Calculated properties

With ωB97M-V//r2SCAN+rVV10, we obtain for the etch step (*NH)2(*O)SiF + HF(g) + NH3(g) → (*NH)(*O)SiF2···*NH2 + NH3(g) (HF adding across the Si-N back bond, with NH3 as the proton's relay; NH in place of two of the site's O neighbours) on hydroxylated α-cristobalite SiO₂(101) surface with a single-silanol density of 4.9 OH/nm² (1.63 nm^2 surface supercell) (remark: r2SCAN+rVV10 missed its lab check on barriers; a higher saddle may lie on the way; the saddle covers only a later part of the step) an activation barrier (from the adsorbed state) of 0.57 eV, a transition-state energy (relative to the separated reactants) of -0.72 eV and an overall barrier (largest rise from any state to a later one, desorption included) of 0.80 eV.
With a mean-field microkinetic model on optB88-vdW//rev-vdW-DF2 (worse than guessing on published processes), we obtain for thermal ALD of MoSi2 on Si-terminated hexagonal MoSi2(10-11) from Mo(N(CH3)2)4, then SiH4 (doses: 10 Pa for 2 s then 100 Pa for 10 s, with 5 s purges) (remark: this model missed its lab check; growth from the precursor alone may be false; the model has no sink for the precursor's carbon, so any that stays limits growth; saturation is unsure, as dense layers rebuild the surface; unlimited, CVD-like growth from an endless supply of gas, with solid C favoured; the amount may depend on the film's assumed reach; the precursor alone deposits more if its residues can form a compound) a net Mo growth per cycle (400 °C) of 3200 atoms/nm² and a net Si growth per cycle (400 °C) of 6400 atoms/nm².
With rev-vdW-DF2, we obtain for migration of the Cl atom deeper into IrSi at its Si-terminated (011) surface (axis convention b < a < c, θ(Cl) = 1.3 nm⁻², hop from the preferred site 0–2.15 Å deep to the preferred site 2.15–4.3 Å deep) (remark: not checked against measurements; a host atom moved far off its site; metastable, as a structure with a displaced host atom lies over 1 eV lower; a whole plane shifted sideways, so it may depend on the slab's size; a lower minimum on the outer side makes the barrier from there higher; the saddle leads to a state with a displaced host atom; not the effective barrier, as the route passes a lower minimum that would trap the atom) an energy of the saddle point relative to the starting site (without zero-point energy) of 0.70 eV.
Calculations on the [In(C₃H₄N₂)₂(OH)(H₂O)₃]²⁺ complex in water (octahedral, singlet, ligand bound by 2 ring N, protonated at ring N ×2; ligand, in any protonation state: pyrazole) with ωB97M-V/SMD//B3LYP-D4 with no outer waters yield an intrinsic atomic orbital charge on In of 1.57 e, a mean intrinsic atomic orbital charge per pyrazole ligand of 0.26 e, a mean intrinsic atomic orbital charge per water ligand of 0.17 e, an intrinsic atomic orbital charge on the hydroxide ligand of -0.61 e and an intrinsic atomic orbital charge on the most positive H of 0.441 e.
With RPBE on rescaled r2SCAN geometries, we obtain for an interstitial He atom (Heᵢ) in palladium (Fm3̄m) (other low-energy He position, CN = 3 (Pd), 1.42 Å to the nearest regular Pd lattice site) (remark: not checked against measurements; run without spin, though r2SCAN would give the crystal moments) a relative energy (above r2SCAN's most stable site, which has He next to 6 Pd; without zero-point energy) of 0.12 eV.
Calculations on Si transport along the (101̄2)/[12̄10] symmetric tilt grain boundary in hexagonal close-packed Ru with GGA-PBEsol (remark: the same calculation in r2SCAN missed its lab check) yield an activation energy including any defect formation (along [1-210]) of 3.66 eV and an activation energy including any defect formation (along [10-1-1]) of 4.21 eV.
With optB88-vdW//rev-vdW-DF2, we obtain for the splitting of surface-bound MoF₅ into adsorbed MoF₄ and one fluorine adatom on the silicon-terminated (110) face of Mo₃Si precovered with 7.4 chlorine atoms per square nanometer (cell cross-section 1.35 nm^2) (remark: the same calculation in rev-vdW-DF2 missed its lab check on clean surfaces' barriers; the saddle has no imaginary mode on a rigid slab; the layer rearranges into a higher form than its reference, and a lower one may exist) an energy of the transition state less that on the clean surface, both relative to the gas of 2.11 eV.
Calculations on Sn(NMe2)4 adsorbed on aminated monoclinic HfO2(001), with 3.8 bridging NH2 and 3.8 bridging OH per nm² (coverage 0.95 per nm², intact) with r2SCAN+rVV10 (remark: the surface is metastable, as it has a lower form; at best metastable, as a reacted form is lower in r2SCAN+rVV10) yield a shortest bond from adsorbate N to surface Hf of 2.52 Å, a shortest bond from adsorbate Sn to surface O of 2.17 Å, a shortest hydrogen bond (N-H···N, from the surface's H to the acceptor) of 2.20 Å, a largest change in Sn-N bond length on adsorption of 0.193 Å, a largest change in C-N bond length on adsorption of 0.028 Å and a largest change in C-H bond length on adsorption of -0.012 Å.
Calculations on a Ga atom (bonded to 4 O; 3.31 Å from the defect) at interstitial H (charge -1; as H on metal; nearest metals Ga at 1.6 Å, Ga at 1.8 Å, Zn at 2.8 Å, Ga at 3.1 Å and In at 3.2 Å) in amorphous 1:4:1 indium-gallium-zinc oxide with LAK on r2SCAN geometries (remark: such values missed their lab check; a learned potential made the glass; usually not the lowest form at this charge) yield a quadrupole coupling C_Q of ⁷¹Ga of -14.8 MHz.
With LAK with a full core hole on r2SCAN geometries, we obtain for an O atom (neighbours In at 2.01 Å (which has 5 O), In at 2.11 Å (5 O), In at 2.19 Å (5 O); 2.63 Å from the defect) at an O vacancy (charge +2; the missing O was bonded to 3 In and 1 Ga; nearest metals In at 2.3 Å, In at 2.4 Å, Ga at 2.4 Å, In at 2.5 Å and Ga at 3.7 Å) in amorphous 3:2:1 indium-gallium-zinc oxide (broadening = 1 eV, energy calibrated to expt. ZnO peak) (remark: not checked against measurements; a learned potential made the glass) a peak cross-section of the O K-edge absorption (1st of 4 peaks) of 0.31 Mb, a peak cross-section of the O K-edge absorption (2nd of 4 peaks) of 0.89 Mb, a peak cross-section of the O K-edge absorption (3rd of 4 peaks) of 0.66 Mb and a peak cross-section of the O K-edge absorption (4th of 4 peaks) of 0.36 Mb.
With r2SCAN on HSE06 geometries, we obtain for a Be substitutional on C (Be_{C}) in 4H-carborundum (P6₃mc) (4H polytype, charge +1, spin 3/2, on the quasi-cubic site of C, about C3v symmetry, nucleus: Si with 4 C at 1.87 to 1.89 Å, 4.79 Å from the atom with the most spin, mean of 6 alike) (remark: this charge is never the stable one; the isotropic part lacks core polarization) an isotropic ²⁹Si hyperfine coupling a of -3.27 MHz and an axial ²⁹Si hyperfine coupling b (A∥ = a + 2b) of -0.94 MHz.
With r2SCAN+rVV10, we obtain for a free-standing (-111) film of 6 cation layers cut from monoclinic (P21/c) ZrO2 (with 2 H2O taken up on each face, doped with 2 N for O and 1 O vacancy per 44 Å² cell, dopants in the outermost cation layer) (remark: not checked against measurements) a solution energy (taking up NH3 and giving off H2O) of 1.182 eV per N.
With r²SCAN, we obtain for an O atom (of a hydroxyl; neighbours In at 2.23 Å (which has 5 O), In at 2.27 Å (6 O), In at 2.42 Å (6 O); H at 0.993 Å; 0.99 Å from the defect) at interstitial H (charge -1; as a hydroxyl; nearest metals In at 2.6 Å, In at 2.7 Å, In at 2.7 Å, In at 2.8 Å and In at 2.9 Å) in In₂O₃ (amorphous) (remark: not checked against measurements; a learned potential made the glass; it may ionize in a larger cell; metals trap two of the electrons, and in HSE06 such forms are almost never as stable as charge +1; includes a lasting rearrangement of the glass; without the cell's charged background, about 0.2 eV higher per unit of positive charge; with the core hole its sign may differ) an initial-state O 1s binding-energy shift (relative to its element's mean in the defect-free film) of 0.14 eV and an initial-state O 1s binding-energy shift (relative to the same atom without the defect) of -0.15 eV.
Calculations on an O atom (of a hydroxyl; neighbours Zn at 1.99 Å (which has 5 O), Zn at 2.05 Å (4 O); H at 0.969 Å; 0.97 Å from the defect) at interstitial H (charge -1; as a hydroxyl; nearest metals Zn at 2.3 Å, Zn at 2.4 Å, Zn at 2.5 Å, In at 2.5 Å and Zn at 2.8 Å) in amorphous 5:1:6 indium-gallium-zinc oxide with LAK ΔSCF on r2SCAN geometries (remark: a learned potential made the glass; it may ionize in a larger cell; metals trap two of the electrons, and in HSE06 such forms are almost never as stable as charge +1; without the cell's charged background, about 0.2 eV higher per unit of positive charge) yield a core-level O 1s binding-energy shift (relative to its element's mean in the defect-free film) of 0.57 eV.
Calculations on Cr on Ga's site in zinc-blende GaP (F-43m) (charge -2, spin 5/2, about Td symmetry, nucleus: P with 4 Ga at 2.35 to 2.36 Å, 9.74 Å from the atom with the most spin, mean of 12 alike) with HSE (remark: the isotropic part lacks core polarization) yield a principal ³¹P hyperfine value (smallest in size) of 1.44 MHz, a principal ³¹P hyperfine value (middle in size) of 1.48 MHz and a principal ³¹P hyperfine value (largest in size) of 1.72 MHz.
With r²SCAN, we obtain for Ni migration by the interstitial mechanism in HfSiO4 (I41/amd) (path: the lowest for long-range travel along one line, charge 0) (remark: not checked against measurements) a migration barrier at a hydrostatic volume change of -1.5% of 0.178 eV, a migration barrier at a hydrostatic volume change of +1.5% of 0.169 eV, a migration barrier at -2% biaxial strain in the (001) plane of 0.232 eV, a migration barrier at +2% biaxial strain in the (001) plane of 0.122 eV, a migration barrier at -1% strain under uniaxial stress along [100] in the most favourable orientation of 0.212 eV and a migration barrier at +1% strain under uniaxial stress along [100] in the most favourable orientation of 0.181 eV.
Calculations on a Rh substitutional (Rh_{C}) in carbon (Fd3̄m) (defect charge 0, electron spin 1/2, point symmetry close to C_3v) with HSE yield a net spin on all the C atoms of 0.71 electrons and a net spin on all the Rh atoms of 0.29 electrons.
With r2SCAN+rVV10, we obtain for the reaction GeH3CH3(g) → GeH2CH3* + H* (dissociative adsorption) at facing atoms of two dimer rows (bare Si and bare Si) on bare Si(001)-2×1 surface (periodic surface cell, 2.36 nm²) (remark: not checked against measurements) an adsorption energy before reaction (negative if bound) of -0.67 eV.
Calculations on a Bi substitutional on Se (Bi_{Se}) in cristobalite-like germanium(IV) selenide (I4̄2d) (at the chemical-potential limit giving the lowest formation energy, Δμ(Bi) = -0.46 eV, Δμ(Se) = -0.42 eV (elemental references)) with r2SCAN+rVV10 with HSE06 band edges (remark: not converged with the cell's size; an unsure finite-size correction; not checked against measurements) yield a formation energy with Fermi level at valence band top (charge +3) of 0.30 eV.
With GGA-PBEsol, we obtain for an individual tantalum atom adsorbed on the (111) surface of copper under an equibiaxial compressive strain of 1.5% (remark: the same calculation in r2SCAN+rVV10 missed its lab check on metal adatoms) an adsorption energy from the free atom (negative if bound) of -4.558 eV.
With r2SCAN+rVV10, we obtain for t-ZrO₂ (P42/nmc) doped with N and F at 3.12% and 3.12% of the anion positions, respectively (Zr₃₂O₆₀N₂F₂ cell at its equilibrium lattice parameters) (remark: this method missed its lab check) an energy relative to the polar Pca21 phase of 32.9 meV per formula unit.
With rev-vdW-DF2, we obtain for SiHCl₂ on Si-terminated tetragonal WSi₂(112) with 14.5 preadsorbed O atoms per nm² (cell cross-section 1.24 nm^2) (remark: the surface itself rearranges; the layer rearranges into a higher form than its reference, and a lower one may exist; an adsorbed state may be short-lived; the layer has a lower arrangement that the search missed; may include a further rebuilding of the surface) a net Bader charge on the adsorbate of -0.17 e, a work function change on adsorption of -0.07 eV and a highest harmonic wavenumber of the adsorbate of 2158 cm-1.
Calculations on amorphous indium gallium zinc oxide (In:Ga:Zn = 3:1:2 in atomic ratio) with interstitial hydrogen (model 3 (168 atoms/cell)) with r2SCAN + transition-state theory (remark: a learned potential made the glass; the activation energy is too high, to judge by measurements; corrected for the glass's own relaxation) yield a log10 of the defect's diffusivity in cm²/s (charge +1, at 100 °C) of -16.8, a log10 of the defect's diffusivity in cm²/s (charge +1, at 200 °C) of -13.8, a log10 of the defect's diffusivity in cm²/s (charge +1, at 300 °C) of -11.8 and a log10 of the defect's diffusivity in cm²/s (charge +1, at 400 °C) of -10.4.
Calculations on an O atom (bonded to 1 In, 1 Ga and 2 Zn at 1.86 to 2.26 Å) in amorphous 2:1:3 indium-gallium-zinc oxide (defect-free quenched configuration #3) with HSE06 on r2SCAN geometries (remark: such values missed their lab check; a learned potential made the glass) yield a quadrupole coupling C_Q of ¹⁷O of -2.22 MHz.
With PW6B95-D3(BJ)//ωB97X-D3(BJ), we obtain for Sc(N(CH₃)₂)3(g) + OH(g) → Sc(CH₃NCH₂)(N(CH₃)₂)2(g) + H₂O(g) (remark: the same calculation in ωB97M-V missed its lab check on transition metals' reaction enthalpies) a reaction enthalpy at 298 K of -155.2 kJ/mol.
Calculations on a Pd substitutional on Si (Pd_{Si}) in β-trisilicon tetranitride (P6₃/m) (charge 0, spin 1, about C1 symmetry, nucleus: Si with 4 N at 1.71 to 1.75 Å, 2.89 Å from the atom with the most spin) with HSE (remark: the ground state is unsure) yield a net spin on the atom (in its Voronoi cell) of 0.003 electrons, a net s spin on the atom (in its PAW sphere) of -0.001 electrons, a net p spin on the atom (in its PAW sphere) of -0.002 electrons and a net d spin on the atom (in its PAW sphere) of 0.003 electrons.
Calculations on vacancy-mediated La diffusion in zirconium (P6₃/mmc) (substituting for Zr, as a complex with a vacant Zr site) with RPBE on r2SCAN geometries (remark: the same calculation in r2SCAN missed its lab check on differences between solutes) yield an activation energy of diffusion with equilibrium vacancies of 2.46 eV and an activation energy of diffusion at a fixed vacancy concentration of 0.41 eV.
With r²SCAN, we obtain for an O atom (bonded to 2 In and 1 Ga; to 3 In and 1 Ga without the defect; 3.27 Å from the defect) at interstitial H (charge +1; as a hydroxyl; nearest metals In at 2.7 Å, In at 2.7 Å, In at 2.8 Å, In at 2.9 Å and In at 3.0 Å) in indium gallium oxide (amorphous, 3 In per 1 Ga) (remark: such values missed their lab check; a learned potential made the glass; includes a lasting rearrangement of the glass) a quadrupole coupling C_Q of ¹⁷O of 4.76 MHz and a field-gradient asymmetry η of 0.53.
With r2SCAN+rVV10, we obtain for aniline adsorbed on bare ZrN(100) (coverage 0.73 per nm², intact) a deformation energy of the surface of 0.22 eV, a deformation energy of the adsorbate of 0.10 eV, an interaction energy of the deformed adsorbate and surface of -2.00 eV and a nonlocal dispersion term of the adsorption energy of -0.61 eV.
Calculations on an O atom (bonded to 2 Ga and 2 Zn; 3.41 Å from the defect) at an O vacancy holding one H (charge -1; as H on metal; the missing O was bonded to 2 Ga and 1 Zn; nearest metals Ga at 1.2 Å, Ga at 1.7 Å, Zn at 2.7 Å, Ga at 3.5 Å and Zn at 3.6 Å) in amorphous Ga-Zn oxide (Ga:Zn = 1:1) with HSE06 on r2SCAN geometries (remark: such values missed their lab check; a learned potential made the glass; metals trap two of the electrons) yield a quadrupole coupling C_Q of ¹⁷O of -2.98 MHz.
Calculations on an O atom (neighbours Ga at 1.83 Å (which has 4 O), Zn at 1.99 Å (4 O), In at 2.04 Å (5 O)) in reduced-density amorphous InGaZnO₄ (ρ = 5.24 g cm⁻³) (defect-free cell from quench 7, reconstructed into a lower-energy geometry, 1 eV spectral smearing, energy scale anchored to the experimental peak of ZnO) with r2SCAN with a full core hole (remark: such values missed their lab check; a learned potential made the glass) yield an onset of the O K-edge absorption (where the cross-section reaches 0.25 Mb) of 531.45 eV, a centroid of the O K-edge absorption (over 528 to 548 eV) of 538.49 eV, a peak energy of the O K-edge absorption (1st of 3 peaks) of 534.3 eV, a peak energy of the O K-edge absorption (2nd of 3 peaks) of 537.8 eV and a peak energy of the O K-edge absorption (3rd of 3 peaks) of 540.9 eV.
Calculations on the bimolecular gas-phase abstraction step Br + AlH(CH₃)₂ → AlH(CH₂)(CH₃) + HBr with transition-state theory with Eckart tunneling on PW6B95-D3(BJ)//ωB97X-D3(BJ) (remark: the pair may be trapped as a complex) yield a log10 of the rate constant in cm³ molecule⁻¹ s⁻¹ (100 °C, high-pressure limit) of -15.6, a log10 of the rate constant in cm³ molecule⁻¹ s⁻¹ (200 °C, high-pressure limit) of -14.6, a log10 of the rate constant in cm³ molecule⁻¹ s⁻¹ (300 °C, high-pressure limit) of -13.8 and a log10 of the rate constant in cm³ molecule⁻¹ s⁻¹ (400 °C, high-pressure limit) of -13.3.